Computed values

Within PBE, orthorhombic CrH2Sc (space group Pmmm) is found to have a net magnetic moment of 0.5 μB/atom.
Within SCAN, monoclinic In4SSeTe2 (space group Pm) is found to have a mean electron effective mass of 0.09 m_e.
Ru7Ag3 (space group P-6m2) (on the lattice of Ru7Rh3) was studied in PBEsol, where its mean distance to the nearest neighbour equals 2.594 Å and its mean distance from the Ag site to its 12 nearest neighbours equals 2.725 Å.
cubic Ba2IrMgO6 (space group Fm-3m) was studied in SCAN (remark: not the ground state), where its net magnetic moment equals 0.0 μB/atom.
YScN2 (space group C2/m) (+0.8% uniaxial strain along [100]) was studied in SevenNet-0 (machine-learned potential), where its lowest optical phonon at the zone centre (negative if imaginary) equals 141.4 cm⁻¹.
Cd2STe (space group P3m1) (+1% biaxial strain in the (0001) plane) was studied in PET-OMat-S (machine-learned potential), where its lowest optical phonon at the zone centre (negative if imaginary) equals 32.38 cm⁻¹.
hexagonal AsTi (space group P6_3/mmc) (+2% biaxial strain parallel to (0001)) was studied in PET-OMat-S (machine-learned potential), where its volume equals 18 Å³/atom.
Within LDA, monoclinic Al3As2GaP2 (space group Pm) ([001] axis strained uniaxially by +0.8%) is found to have a hole mass (harmonic mean over directions) of 0.244 m_e.
Au2BiGaO4 (space group P-3m1) was studied in PBEsol (remark: doubtful: the gap is so narrow that the bands may be inverted), where its mean electron effective mass equals 0.45 m_e.
Within EAM (force field), tetragonal Co6TaTi (space group P4/mmm) is found to have a bulk modulus of 185 GPa.
Within PET-OMat-S (machine-learned potential), tetragonal K2NbO6Sb (space group P4/mmm) is found to have an elastic constant C44 of 91.55 GPa, a Poisson's ratio (Hill average) of 0.211, a longitudinal speed of sound in a polycrystal of 7.824 km/s, a transverse speed of sound in a polycrystal of 4.735 km/s and an elastic Debye temperature of 659.4 K.
Within LDA, monoclinic Al3Cu (space group C2/m) is found to have a density of states within about 0.2 eV of the Fermi level of 0.345 states/eV per atom.
Within PBEsol, monoclinic IrNiPt2Si4 (space group Pm) (-1.5% biaxial strain parallel to (001)) is found to have a longest distance from Ni to its first shell of neighbours of 2.886 Å and a strain normal to the (001) plane of 1.395 %.
orthorhombic Al2CuRu (space group Amm2) (-3% biaxial strain parallel to (001)) was studied in PBEsol, where its calculated band gap equals 0.0 eV.
Within PBEsol, Hf2TiNbN4 (space group Pmmm) (+2% biaxial strain in the (100) plane, other dimensions held) is found to have a mean distance to the nearest neighbour of 2.208 Å, a shortest distance from N to its first shell of neighbours of 2.174 Å and a longest distance from N to its first shell of neighbours of 2.278 Å.
Within HSE06@PBE, orthorhombic Ca2Cl2O (space group Cmmm) is found to have a calculated band gap of 5.5 eV.
Within revPBE, Hf3TiO8 (space group P-4m2) (remark: doubtful) is found to have a hole mass (harmonic mean over directions) of 1.207 m_e.
zinc-blende SZn (space group F-43m) was studied in PBE+D4 (remark: doubtful: it includes the strain energy of another functional's geometry), where its energy relative to the P63mc (form 1) structure equals -3.19 meV/atom.
Within SevenNet-0 (machine-learned potential), Li2F (space group P-3m1) is found to have a formation energy of -1.8 eV/atom.
Within PBE, orthorhombic FeNiPdPt (space group Pmmm) is found to have a density of states within about 0.2 eV of the Fermi level of 0.838 states/eV per atom, a mean Fermi velocity of 3.046 10⁵ m/s, a spin polarisation near the Fermi level of -57.42 % and a largest spin moment on one atom of 3.153 μB.
monoclinic PSe3Sn (space group P2_1/c) ([100] axis strained uniaxially by -2%) was studied in PBE, where its longest distance from P to its first shell of neighbours equals 2.258 Å and its mean transverse strain equals 0.636 %.
Within PBEsol, tetragonal MoW7 (space group P-4m2) ([110] axis strained uniaxially by -1.5%) is found to have a volume of 16 Å³/atom.
rock-salt NTi was studied in PBE, where its density of states within about 0.2 eV of the Fermi level equals 0.406 states/eV per atom and its mean Fermi velocity equals 7.285 10⁵ m/s.
Within vdW-DF-cx, CoPtSi2 (space group Pmc21) (+2.25% biaxial strain in the (001) plane) is found to have a density of states within about 0.2 eV of the Fermi level of 0.179 states/eV per atom.